Mg at the coincidence interface of Rh(111) with two sheets of graphene, one solute atom per 0.81 nm², matched at 13:16 surface cells, rotated by 13.9°, graphene strained by -1.6% and -1.6% | rev-vdW-DF2 (remark: the same calculation in r2SCAN missed its lab check; an idealized interface, with no sites tried inside the graphene) | Rice-Wang change in the work of separation per solute atom (negative if embrittling) (solute on the graphene fracture surface) 2.62 eV
Ti at the coherent interface of Ir(111) with Ru(0001), one solute atom per 0.77 nm², matched at 1:1 surface cells, rotated by 0°, Ru strained by 0.5% and 0.5% | RPBE (remark: the same calculation in r2SCAN missed its lab check; an idealized interface, with no sites tried inside the Ru; the conductor would break within itself first) | Rice-Wang change in the work of separation per solute atom (negative if embrittling) (solute on the Ir fracture surface) -0.55 eV
substitutional P on an Mo site at the coincidence interface between tetragonal MoSi2(110) and Ru(0001), areal solute density 1/1.24 nm⁻², commensurate 7:19 surface cells, θ = 4.2°, ε(Ru) = 1.6%, 1.3% | RPBE (remark: the same calculation in r2SCAN missed its lab check; an idealized interface, with no sites tried inside the Ru; the conductor would break within itself first) | Rice-Wang change in the work of separation per solute atom (negative if embrittling) (solute on the Ru fracture surface) -2.70 eV
Zr-doped Σ13 (510)[001] symmetric tilt grain boundary in fcc Cu, area per solute atom of 0.98 nm² | GGA-PBEsol (remark: only its sign in r2SCAN was checked against measurements) | Rice-Wang change in the work of separation per solute atom (negative if embrittling) (solute at its most stable site on either fracture surface) 1.31 eV
Ca at the Σ5 (210)[001] symmetric tilt grain boundary in bcc Mo, one solute atom per 0.89 nm² | GGA-PBEsol (remark: only its sign in r2SCAN was checked against measurements) | Rice-Wang change in the work of separation per solute atom (negative if embrittling) (solute left where the cleavage finds it) -2.05 eV
H at the Σ9 (221)[1-10] symmetric tilt grain boundary in bcc W, one solute atom per 0.90 nm² | RPBE (remark: only its sign in r2SCAN was checked against measurements) | Rice-Wang change in the work of separation per solute atom (negative if embrittling) (solute at its most stable site on either fracture surface) -1.00 eV
P substituting for Al at the coincidence interface of NiAl(110) with two sheets of graphene, one solute per 1.04 nm² of interface, 9:20 surface-cell match, rotation angle 30°, graphene under 0.8% and -1.2% in-plane strain | RPBE+D4 (remark: the same calculation in r2SCAN missed its lab check; an idealized interface, with no sites tried inside the graphene) | Rice-Wang change in the work of separation per solute atom (negative if embrittling) (solute on the NiAl fracture surface) 0.00 eV
Be at the coincidence interface of Cu(111) with bcc Ta(110), one solute atom per 0.78 nm², matched at 14:10 surface cells, rotated by 10.2°, Ta strained by 3.1% and -2.7% | RPBE (remark: the same calculation in r2SCAN missed its lab check; an idealized interface, with no sites tried inside the Ta; the conductor would break within itself first) | Rice-Wang change in the work of separation per solute atom (negative if embrittling) (solute on the Ta fracture surface) 0.78 eV